At the DFT (r2SCAN) level, Mo₈Tc₁₆AlSi₇H (Cm, No. 8) (spin-paired calculation) shows a density of 9.44 g cm⁻³, a cohesion energy of 5.85 eV per atom and a DOS at the Fermi level of 0.397 per eV per atom.